Calculated properties

| formula | system | method | remark | result |
|---|---|---|---|---|
| the gas-phase reaction GeF3(OH) → GeF3 + OH | - | PBE0-D3(BJ) | not checked against measurements | bond dissociation enthalpy at 298 K 416.6 kJ/mol; reaction entropy at 298 K and 1 bar 146 J/(mol K) |
| the gas-phase reaction Pb(NMe2)3 → Pb(NMe2)2 + NMe2 | - | PBE0-D3(BJ) | not checked against measurements | bond dissociation enthalpy at 298 K 63.9 kJ/mol; reaction entropy at 298 K and 1 bar 180 J/(mol K) |
| gas-phase reaction GeMe2(NMe2)2 → GeMe2(NMe2) + NMe2 | - | ωB97M-V//PBE0-D3(BJ) | not checked against measurements | bond dissociation enthalpy at 298 K 305.8 kJ/mol; Gibbs energy of reaction at 298 K and 1 bar 246 kJ/mol; Gibbs energy of reaction at 500 K and 1 bar 205 kJ/mol; Gibbs energy of reaction at 700 K and 1 bar 165 kJ/mol |
| gas-phase reaction In(OiPr)3 → In(OiPr)2 + OiPr | - | CCSD(T)//PBE0-D3(BJ) | not checked against measurements | bond dissociation enthalpy at 298 K 316.3 kJ/mol |
| gas-phase reaction GeHBr3 → GeBr3 + H | - | r²SCAN-D4//PBE0-D3(BJ) | - | bond dissociation enthalpy at 298 K 296.2 kJ/mol |
| gas-phase reaction WOI4 → WOI3 + I | - | CCSD(T)//PBE0-D3(BJ) | - | bond dissociation enthalpy at 298 K 115.1 kJ/mol |
| gas-phase reaction SnCl2(NH2)2 → SnCl(NH2)2 + Cl | - | ωB97M(2)//PBE0-D3(BJ) | - | bond dissociation enthalpy at 298 K 374.0 kJ/mol |
| gas-phase reaction CoCp(C2H4)(CO) → CoCp(CO) + C2H4 | - | r²SCAN-D4//PBE0-D3(BJ) | this method missed its lab check | bond dissociation enthalpy at 298 K 139.0 kJ/mol |
| gas-phase reaction InFCl2 → InCl2 + F | - | CCSD(T)//PBE0-D3(BJ) | not checked against measurements | bond dissociation enthalpy at 298 K 435.6 kJ/mol |
| gas-phase reaction WO2(OMe)2 → WO2(OMe) + OMe | - | ωB97M-V//PBE0-D3(BJ) | not checked against measurements | bond dissociation enthalpy at 298 K 433.5 kJ/mol; Gibbs energy of reaction at 298 K and 1 bar 380 kJ/mol; Gibbs energy of reaction at 500 K and 1 bar 343 kJ/mol; Gibbs energy of reaction at 700 K and 1 bar 305 kJ/mol |
| gas-phase reaction Al(dmap)3 → Al(dmap)2 + dmap | dmap: 1-dimethylamino-2-propoxo | ωB97M-V//PBE0-D3(BJ) | not checked against measurements | bond dissociation enthalpy at 298 K 528.5 kJ/mol; Gibbs energy of reaction at 298 K and 1 bar 463 kJ/mol; Gibbs energy of reaction at 500 K and 1 bar 415 kJ/mol; Gibbs energy of reaction at 700 K and 1 bar 368 kJ/mol |
| gas-phase reaction SiMe3(SiMe3) → SiMe3 + SiMe3 | - | PBE0-D3(BJ) | - | bond dissociation enthalpy at 298 K 318.0 kJ/mol; reaction entropy at 298 K and 1 bar 187 J/(mol K) |
| gas-phase reaction MgH2 → MgH + H | - | CCSD(T)//PBE0-D3(BJ) | not checked against measurements | bond dissociation enthalpy at 298 K 296.5 kJ/mol |
| the gas-phase reaction Zr(CF3)(OMe)3 → Zr(OMe)3 + CF3 | - | r²SCAN-D4//PBE0-D3(BJ) | not checked against measurements | bond dissociation enthalpy at 298 K 290.0 kJ/mol |
| gas-phase reaction PMe2(iBu) → PMe2 + iBu | - | CCSD(T)//PBE0-D3(BJ) | - | bond dissociation enthalpy at 298 K 299.7 kJ/mol |
| the gas-phase reaction ZnMe(CF3) → Zn(CF3) + Me | - | ωB97M-V//PBE0-D3(BJ) | this method missed its lab check | bond dissociation enthalpy at 298 K 313.5 kJ/mol; Gibbs energy of reaction at 298 K and 1 bar 269 kJ/mol; Gibbs energy of reaction at 500 K and 1 bar 237 kJ/mol; Gibbs energy of reaction at 700 K and 1 bar 205 kJ/mol |
| gas-phase reaction Ru(EtCp)(dmpd) → Ru(dmpd) + EtCp | dmpd: 2,4-dimethylpentadienyl | CCSD(T)//PBE0-D3(BJ) | not checked against measurements | bond dissociation enthalpy at 298 K 556.6 kJ/mol |
| gas-phase reaction WOF4(NH2Me) → WOF4 + MeNH2 | - | ωB97M-V//PBE0-D3(BJ) | this method missed its lab check | bond dissociation enthalpy at 298 K 116.1 kJ/mol; Gibbs energy of reaction at 298 K and 1 bar 70 kJ/mol; Gibbs energy of reaction at 500 K and 1 bar 38 kJ/mol; Gibbs energy of reaction at 700 K and 1 bar 8 kJ/mol |
| gas-phase reaction Fe(C6H6)(cod) → Fe(cod) + C6H6 | cod: 1,5-cyclooctadiene | PBE0-D3(BJ) | not checked against measurements; a ground state's spin is unsure | bond dissociation enthalpy at 298 K 144.7 kJ/mol; reaction entropy at 298 K and 1 bar 202 J/(mol K) |
| gas-phase reaction InCl(OiPr)2 → In(OiPr)2 + Cl | - | PBE0-D3(BJ) | not checked against measurements | bond dissociation enthalpy at 298 K 364.3 kJ/mol; reaction entropy at 298 K and 1 bar 135 J/(mol K) |
| gas-phase reaction WCl3(NMe2)3 → WCl3(NMe2)2 + NMe2 | - | CCSD(T)//PBE0-D3(BJ) | not checked against measurements | bond dissociation enthalpy at 298 K 226.3 kJ/mol |
| the gas-phase reaction TaCl4(StBu) → TaCl4 + StBu | - | ωB97M-V//PBE0-D3(BJ) | not checked against measurements | bond dissociation enthalpy at 298 K 245.7 kJ/mol; Gibbs energy of reaction at 298 K and 1 bar 189 kJ/mol; Gibbs energy of reaction at 500 K and 1 bar 150 kJ/mol; Gibbs energy of reaction at 700 K and 1 bar 111 kJ/mol |
| gas-phase reaction BCl2(NMe2) → BCl2 + NMe2 | - | PBE0-D3(BJ) | not checked against measurements | bond dissociation enthalpy at 298 K 505.8 kJ/mol; reaction entropy at 298 K and 1 bar 196 J/(mol K) |
| gas-phase reaction NI → N + I | - | CCSD(T)//PBE0-D3(BJ) | not checked against measurements | bond dissociation enthalpy at 298 K 148.1 kJ/mol |